tetragonal Y4SbSe3 (I4/mmm, tetragonal) by r2SCAN+rVV10 → density of states at the Fermi level 0.46 per eV per atom
tetragonal Ta4FeNi (I422, tetragonal) by DFT-r2SCAN → density of states at the Fermi level 0.83 per eV per atom
trigonal Ni2In3 (P-3m1, trigonal) by DFT-r2SCAN → density of states at the Fermi level 0.31 per eV per atom
monoclinic bismuth monosulfide (BiS) (Cm, monoclinic) by r2SCAN+rVV10 → density of states at the Fermi level 0.050 per eV per atom
monoclinic Y6Se5S (C2/m, monoclinic) by DFT-r2SCAN → density of states at the Fermi level 0.30 per eV per atom
orthorhombic RbMnUSe3 (Cmcm, orthorhombic) by r2SCAN+rVV10 → density of states at the Fermi level 0.20 per eV per atom
LaIr2P (P6222) by DFT-r2SCAN → density of states at the Fermi level 0.25 per eV per atom
orthorhombic SrPd5Sn3 (Cmcm, orthorhombic) by DFT-r2SCAN → density of states at the Fermi level 0.44 per eV per atom
orthorhombic TaNbRhCu (Pmmm, orthorhombic) by DFT-r2SCAN → density of states at the Fermi level 0.72 per eV per atom
tetragonal Mg4CdIn3 (P4/mmm, tetragonal) by DFT-r2SCAN → density of states at the Fermi level 0.40 per eV per atom
orthorhombic YZn2 (Imma, orthorhombic) by DFT-r2SCAN → density of states at the Fermi level 0.52 per eV per atom
cubic NdCu4Ag (F-43m, cubic) by DFT-r2SCAN → density of states at the Fermi level 0.43 per eV per atom
Y3Mg2In4 (C2/m) by DFT-r2SCAN → density of states at the Fermi level 0.50 per eV per atom
trigonal La2AgGa3 (P3m1, trigonal) by DFT-r2SCAN → density of states at the Fermi level 0.18 per eV per atom
orthorhombic Mn3PdPt4 (Cmmm, orthorhombic) by DFT-r2SCAN → density of states at the Fermi level 0.46 per eV per atom
hexagonal Nb4AuSiC2 (P-6m2, hexagonal) by DFT-r2SCAN → density of states at the Fermi level 0.48 per eV per atom